compound & space group & system & theory & work function [eV] \\
\hline
tetragonal Nb$_5$Ge$_3$ & - & (110) facet, terminated by half a layer of Ge, with 2 Nb beneath & r2SCAN & 4.5 \\
Ba4Si23 & Pm-3n & (110) surface, ending in BaSi over Si & r2SCAN & 3.0 \\
intermetallic Yb$_2$Sn & #194 & (10$\bar{1}$0) facet, YbSn-terminated, with 2 Yb beneath & r2SCAN & 3.6 \\
L21 Co$_2$MnSn & - & (100) facet, MnSn-terminated, with 2 Co beneath & r2SCAN & 4.0 \\
Sr2Bi & I4/mmm & (103) surface, ending in Sr over Bi & r2SCAN+rVV10 & 2.1 \\
Tb2MgGe2 & P4/mbm & (001) surface, ending in MgGe2 over 2 Tb & r2SCAN & 4.3 \\
Zr$_3$SiC & #63 & (010) facet, terminated by half a layer of Si, with 2 Zr beneath & r2SCAN & 4.5 \\
Lu3Cu4Si4 & Immm & (121) surface, ending in Cu over Si & r2SCAN & 4.1 \\
CaPtAs & I41md & (001) surface, ending in Ca over As, Pt, Ca, As, Pt, Ca, As and Pt & r2SCAN & 2.2 \\
SrNi2P4 & Fddd & (001) surface, ending in Sr over 2 P & r2SCAN & 2.2 \\
Hf3Si2 & P4/mbm & (110) surface, ending in half a plane of Si over Hf & r2SCAN & 4.2 \\
barium phosphide (BaP$_8$) & #2 & (010) facet, P-terminated, with BaP$_2$ beneath & r2SCAN & 4.3 \\
NdNiC2 & Amm2 & (011) surface, ending in half a plane of Nd over C & r2SCAN & 2.0 \\
Zr3Rh7Si4 & C2/m & (112) surface, ending in RhSi2 over Rh & r2SCAN & 4.6 \\
TiRh3 & Pm-3m & (100) surface, ending in TiRh over 2 Rh & r2SCAN & 4.8 \\
tetragonal Bi₂SrZn & I4/mmm, No. 139 & (001) surface plane, outermost layer Sr, subsurface Bi & r2SCAN+rVV10 & 2.2 \\